DFT results

When an Ir dopant on a Zr site (IrZr) in baddeleyite (zirconium(IV) oxide) (charge +1, spin 1, about C1 symmetry, nucleus: Zr with 7 O at 2.04 to 2.27 Å, 3.21 Å from the atom with the most spin) is calculated with DD-PBE0 on HSE06 geometries (remark: hardly checked against measurements for such a metal; the ground state is unsure; the isotropic part lacks core polarization), the ⁹¹Zr anisotropic hyperfine coupling constant b (A∥ = a + 2b) is -1.46 MHz.